Simulation summary

Q: What does r2SCAN meta-GGA give for AlAuCa [#62]?
A: The formation enthalpy is -0.75 eV atom⁻¹.

Q: What does r2SCAN meta-GGA give for matlockite-type BaBrF [P4/nmm]?
A: The formation enthalpy is -3.44 eV atom⁻¹.

As measured, SbF3 (Ama2) has a formation enthalpy of -916 kJ/mol (298 K).
Task: estimate the r2SCAN meta-GGA result for SbF3 [Ama2].
Answer: formation enthalpy -2.48 eV atom⁻¹

In experiments on Ho2O3 (C-type, Ia-3), the formation enthalpy is -1880.7 kJ/mol (298 K).
Q: What does r2SCAN meta-GGA give for A-type Ho2O3?
A: The formation enthalpy is -3.90 eV atom⁻¹.

Q: What does r2SCAN meta-GGA give for AlAuSe2 [#84]?
A: The formation enthalpy is -0.64 eV atom⁻¹.

Task: estimate the HSE06 hybrid DFT result for double perovskite Ba2InNbO6.
Answer: formation enthalpy -2.70 eV atom⁻¹

Task: estimate the r²SCAN+D4 result for BiCuO2 [#11].
Answer: formation enthalpy -0.99 eV atom⁻¹

Task: estimate the r2SCAN meta-GGA result for Li3NiSi [#160].
Answer: formation enthalpy -0.30 eV atom⁻¹

Measurements on F6NaSb (Fm-3m) find a formation enthalpy of -2060 kJ/mol (298 K).
Task: estimate the r2SCAN meta-GGA result for F6NaSb [#148].
Answer: formation enthalpy -2.73 eV atom⁻¹

Q: What does DFT (PBEsol) give for In5Sn2Sr [#139]?
A: The formation enthalpy is -0.16 eV atom⁻¹.

Task: estimate the r2SCAN meta-GGA result for GeO3Pb [#221].
Answer: formation enthalpy -1.47 eV atom⁻¹

Q: What does r2SCAN meta-GGA give for Hf3Zr3ReBi2 [Ama2]?
A: The formation enthalpy is -0.33 eV atom⁻¹.

Q: What does r2SCAN meta-GGA give for InNYb3 [#221]?
A: The formation enthalpy is -1.00 eV atom⁻¹.

Task: estimate the r²SCAN+rVV10 result for Ge2O5Rb2 [#155].
Answer: formation enthalpy -1.93 eV atom⁻¹

Q: What does PBE0 give for Cl4Cs2SeZr [#99]?
A: The formation enthalpy is -2.03 eV atom⁻¹.

Q: What does r2SCAN meta-GGA give for half-Heusler MgCuBi [F-43m]?
A: The formation enthalpy is -0.15 eV atom⁻¹.